{"formula": "Sr2AuZn3", "sg": "No. 69", "xc": "DFT-r2SCAN", "field gradient Vzz (Au) [×10²¹ V/m²]": 26.5, "field gradient's asymmetry (Au)": 0.05, "quadrupole coupling size (Au) [MHz]": 351, "highest NQR line (Au) [MHz]": 176}
{"formula": "HfFeNi4", "sg": "No. 216", "xc": "DFT-r2SCAN", "bulk over shear modulus": 2.62}